Simulation summary

HSE06 hybrid DFT predicts that Cu-site Ni in GaCu4La in F-43m (1 in every 16 substituted) (remark: doubtful: it includes the strain energy of another functional's geometry) has a substitutional energy of 0.23 eV. DFT-LDA predicts that a sheet of GeSbSe in C2/m (2 layers) has a calculated band gap of 0.18 eV. DFT (PBEsol) predicts that Pd-site Co (site 1 of 2) in Ni3Ti-type Pd3Ti (1 in every 36 substituted) has an average DOS within approximately ±0.4 eV of the Fermi level of 0.354 states/eV per atom. DFT (PBEsol) predicts that Al2NiRu4Ge3 in Cm has a ΔEf of -0.44 eV per atom. rSCAN gives Fe2VTaP2 in Pmn2_1 (remark: doubtful: it includes the strain energy of another functional's geometry) a ΔEf of -0.74 eV per atom. HSE06 hybrid DFT gives Cd-site Ca in chalcopyrite CdGeAs2 in I-42d (1 in every 10 substituted) (remark: doubtful: it includes the strain energy of another functional's geometry) a substitutional energy of -1.04 eV. PET-OMat-S (machine-learned potential) gives In3CdGa2Zr10 in Fmm2 a speed of sound (shear waves, polycrystal) of 2.264 km s⁻¹ and a Debye temperature (elastic) of 270.6 K. HSE06 hybrid DFT gives PdCs2H4 in I4/mmm a theoretical density of 3.530 g/cm^3, an average nearest-neighbor distance of 2.088 Å, a unit-cell parameter a of 6.429 Å, a cell length c of 8.564 Å and a mean separation ⟨d⟩ between cesium and its 8 closest neighbors of 3.184 Å. N12 predicts that neutral antisite vanadium on the I sublattice in VNbI6 in P-31m (cell size N_atoms = 24) has a cell spin magnetic moment of 6.01 μB and a largest atomic spin magnetic moment of 2.272 μB. DFT-LDA predicts that S substituting for Br (site 2 of 2) in RbK2SbBr6 in R3 (1 in 18) has a cell spin magnetic moment of 1 μB and a largest atomic spin magnetic moment of 0.201 μB. r2SCAN meta-GGA predicts that Al5Co2Hf in I4/mmm has a unit-cell parameter a of 3.937 Å and a cell length c of 14.57 Å. DFT (PBEsol) gives a neutral K monovacancy in IrK2Br6 in C2/m (cell size N_atoms = 36) (remark: doubtful) a cell spin magnetic moment of 4.236 μB. MACE-MPA-0 (machine-learned potential) predicts that In3AlGa2Sb6 in P31m has a vL (polycrystal) of 3.739 km s⁻¹, a speed of sound (shear waves, polycrystal) of 2.025 km s⁻¹ and a Debye temperature (elastic) of 209.9 K. PBEsol+DMFT gives the (010) surface of MgTiAu4 in Cmmm (4.3 Å film) a maximum long-time d-shell magnetic moment in the paramagnetic phase of 0.973 μB, a largest instantaneous d-shell moment m_inst of 1.824 μB and a mass enhancement factor of 1.725. rev-vdW-DF2 gives a two-dimensional crystal of ordered Sn0.5Ge0.5Sb2Te4 in C2/m (2-layer stack) an EA of 4.45 eV. SOGGA predicts that Mn-site Cu in MnMoV2 in P4/mmm (1 in every 8 substituted) has an average DOS within approximately ±0.4 eV of the Fermi level of 0.719 states/eV per atom. DFT-LDA predicts that a neutral Hg monovacancy (next to 4 Se) in ordered Cd0.5Hg0.5Se0.75Te0.25 in P3m1 (32-site supercell, all Δμ = 0 relative to the elemental phases) (remark: doubtful: it includes the strain energy of another functional's geometry) has an E_f of 2.60 eV. HSE06 hybrid DFT gives a neutral W self-interstitial in ordered WS0.5Se1.5 in P3m1 (cell size N_atoms = 48) a calculated HOMO-LUMO gap of 0.000 eV. r2SCAN meta-GGA predicts that W-site Lu (site 2 of 2) in monoclinic WO3 in P2_1/c (1 in every 8 substituted) (remark: doubtful) has a substitutional energy of 3.74 eV. MS0 predicts that a neutral Se-on-Cr antisite in CrAsSe in Pca21 (24-atom cell, from the pure elements) (remark: doubtful: it includes the strain energy of another functional's geometry) has an E_f of 2.78 eV. AM05 predicts that Ce-site W in ceria (CeO2) (1 in every 16 substituted) has a cell spin magnetic moment of 2 μB and a largest atomic spin magnetic moment of 0.596 μB. DFT (PBEsol) gives Ti3Pd3Ge2Si in P-62m an average volume per atom of 14.9 Å³ per atom. rev-vdW-DF2 predicts that a neutral Mg monovacancy (next to 1 La, 6 Mg and 3 Rh) in Rh3LaMg9 in P-1 (cell size N_atoms = 26) has an average DOS within approximately ±0.4 eV of the Fermi level of 0.528 states/eV per atom. r²SCAN+SOC predicts that a neutral Cu monovacancy in CuPtBa2Sb2 in P-6m2 (cell size N_atoms = 24) has an average DOS within approximately ±0.4 eV of the Fermi level of 0.459 states/eV per atom. HSE12 predicts that the (110) surface of GeTe2 in I-42d (6.2 Å film) (remark: doubtful: it includes the strain energy of another functional's geometry) has a surface energy per unit area of 0.29 J m⁻². r2SCAN meta-GGA gives the ZrYGe(100) surface in P4/nmm (12.4 Å thin film) an average DOS within approximately ±0.2 eV of the Fermi level of 0.933 states/eV per atom. r2SCAN meta-GGA gives a neutral Ta monovacancy in CoRuTaMg in F-43m (32-site supercell, all Δμ = 0 relative to the elemental phases) (remark: doubtful: it includes the strain energy of another functional's geometry) an E_f of 4.90 eV. DFT (PBEsol) predicts that the (11-20) surface of SnZrBr6 in R-3 (10.2 Å film) has a surface energy per unit area of 0.17 J m⁻². DFT-LDA gives a sheet of WSSe in Pm (1 layer) an ionization energy of 5.84 eV. r²SCAN+SOC gives the In2Rh(111) surface in Fm-3m (14.5 Å thin film) a surface energy per unit area of 0.93 J m⁻². DFT-LDA predicts that Ag6ZnGa5 in C2/m has an average DOS within approximately ±0.4 eV of the Fermi level of 0.324 states/eV per atom. DFT (PBEsol) predicts that the GaYSe2(11-20) surface in R-3m (4.0 Å thin film) has an ionization energy of 4.88 eV.